DFT results

Crystal; Space group; Case; Method; Remark; Result
tetragonal PdNi₈; I4/mmm; -; HSE06 hybrid DFT; doubtful: the cell isn't fully relaxed; calculated band gap 0.00 eV
rhombohedral Bi₃InSe₃Te₃; R3m; -; r²SCAN+D3(BJ); -; volume 31.1 Å³/atom
tetragonal Nb₂TiMo₂; I4/mmm; -; r2SCAN meta-GGA; -; "resistivity from phonons at 300 K (in the basal plane) 29.55 μΩ cm; resistivity from phonons at 300 K (along c) 62.31 μΩ cm; electron-phonon coupling constant λ 1.290; electrons' mean free path at 300 K 2.215 nm"
trigonal Sn₂TiS₃Se₃; P3m1; pressure: 2 GPa; r²SCAN+rVV10; -; lowest optical phonon at the zone centre (negative if imaginary) 27.43 cm⁻¹
vacancy-ordered double perovskite Rb₂PtBr₆; -; -; PET-MAD-S 1.6 (machine-learned potential); -; volume 32.4 Å³/atom
rhombohedral Mg₃ZnSe₄; R-3m; pressure: 5 GPa; DFT (PBEsol); -; volume 18.5 Å³/atom
WPt2; Immm; at 8 GPa; HISS; without LO-TO splitting; top optical phonon 209 cm-1
cubic Sc₆Ga₂N; Fm-3m; under biaxial strain of +0.5% in the (001) plane; PET-OMat-S (machine-learned potential); -; volume 19.2 Å³/atom